When monoclinic lithium tetrafluoroantimonate (P21/c) is calculated with r2SCAN+rVV10, the magnetic moment per atom is 0.0 μ_B/atom.
We ran r²SCAN on orthorhombic intermetallic YNiSn (Pnma) and found that its magnetic moment per atom is 0.0 μ_B/atom.
When monoclinic lithium manganese fluoride (Li2Mn5F12) (C2/m) is calculated with r2SCAN+U (remark: the magnetic order is undecided), the magnetic moment per atom is 0.0 μ_B/atom.
We ran r2SCANh on monoclinic AsBa8Nb15O48 (Cm) and found that its magnetic moment per atom is 0.0 μ_B/atom.
When trigonal hafnium tantalum carbide (HfTa2C3) (P-3m1) is calculated with GGA-PBEsol, the magnetic moment per atom is 0.0 μ_B/atom.
When Pt3In2Sb (Cmcm) is calculated with r2SCAN+rVV10, the magnetic moment per atom is 0.0 μ_B/atom.
When hexagonal C18GeRh17V36 (P-6m2) is calculated with r²SCAN, the magnetic moment per atom is 0.0 μ_B/atom.
We ran r²SCAN on tetragonal intermetallic Hf2InGa2 (P4/mbm) and found that its magnetic moment per atom is 0.0 μ_B/atom.
We ran r²SCAN on Rh2PtSn4 (C2/m) and found that its magnetic moment per atom is 0.0 μ_B/atom.
We ran optB86b-vdW on tetragonal rubidium platinum germanide (Rb2Pt2Ge) (I4/mmm) and found that its magnetic moment per atom is 0.0 μ_B/atom.
When delta-molybdenum mononitride (P63mc) is calculated with r2SCAN+rVV10, the magnetic moment per atom is 0.0 μ_B/atom.
We ran r2SCAN+rVV10 on Ti5Cu3 (P4/mmm) (remark: the magnetic order is undecided) and found that its magnetic moment per atom is 0.0 μ_B/atom.
We ran r2SCAN+rVV10 on arsenopyrite-type RuSbTe (P21/c) and found that its magnetic moment per atom is 0.0 μ_B/atom.
When Nb5W3 (R-3m) is calculated with r²SCAN, the magnetic moment per atom is 0.0 μ_B/atom.
We ran r²SCAN on cubic intermetallic CaRh4Bi12 (Im-3) and found that its magnetic moment per atom is 0.0 μ_B/atom.
We ran r²SCAN on CaTaO2N (Pna21) and found that its magnetic moment per atom is 0.0 μ_B/atom.